crystal	symmetry	system	method	net moment [μB/atom]	expt.
gamma′-trinickel aluminide	Pm-3m, No. 221	-2% (001) biaxial strain	OFR2	0.19	unstrained Ni3Al (L12, Pm-3m): saturation moment per atom = 0.0575 μB